Computed values

Ir2CuB (Cmcm); DFT-r2SCAN; bulk modulus B_0 264 GPa
Nb4VNi4P4 (I4/m); DFT-r2SCAN; formation energy from the elements -0.92 eV/atom
Mg6Rh5Zn (Immm); DFT-r2SCAN; average partial charge on magnesium by Bader partitioning 1.58 e; average partial charge on rhodium by Bader partitioning -1.77 e; average partial charge on zinc by Bader partitioning -0.61 e
HfTa5Mo6 (Immm); DFT-r2SCAN; reflectance dip wavelength 460 nm; reflectance at the dip 47 %
KGd2CuSe4 (Cmcm); r2SCAN+rVV10; K/G 1.80; longitudinal sound velocity v_L 3.83 km/s; transverse sound velocity 2.17 km/s; average elastic wave velocity v_m 2.41 km/s; Θ_D 243 K; minimum lattice thermal conductivity 0.52 W m-1 K-1
Y2Ni2Ga7Ge (I4mm); DFT-r2SCAN; bare Drude plasma energy 4.51 eV; minimum principal-axis bare plasma energy ħω_p,min 2.19 eV; energy of the lowest plasmon mode 14.83 eV; solar absorptance α_s (opaque) 37 %; daylight transmittance of a 10 nm film 16 %; width of the hyperbolic frequency range 0.00 eV
C3H14FGe2InN2O7 (P-1); r2SCAN+rVV10 shifted to the HSE06 gap; zero-frequency electronic refractive index 1.61; high-frequency relative permittivity 2.60; 589 nm refractive index 1.63; long-wavelength refractive-index anisotropy 0.025; refractive-index anisotropy at 589 nm 0.025; Abbe number V_d 55
Fe2Co3Pt (P-1); DFT-r2SCAN; magnitude of the spin contribution to the iron magnetic moment in the presence of SOC 3.02 Bohr magnetons; magnitude of the spin contribution to the cobalt magnetic moment in the presence of SOC 1.99 Bohr magnetons; magnitude of the spin contribution to the platinum magnetic moment in the presence of SOC 0.36 Bohr magnetons; total spin magnetization with SOC 11.74 μB per formula unit
K3Na2TeO6 (C2/m); DFT-r2SCAN; DOS at the Fermi level (SOC included) 0.81 per eV per atom
La3TiIn12 (P4/mmm); DFT-r2SCAN; bulk modulus B_0 55 GPa
Sr2CoIrO6 (P-1); r2SCAN+U; magnitude of the spin contribution to the cobalt magnetic moment in the presence of SOC 2.64 Bohr magnetons; magnitude of the spin contribution to the iridium magnetic moment in the presence of SOC 1.05 Bohr magnetons
ZrTi3Fe4 (P4/mmm); DFT-r2SCAN; CIELAB lightness 76; CIELAB a* (+ red, − green) 2; colour coordinate b* 0.00; colour coordinate C* (CIELAB) 2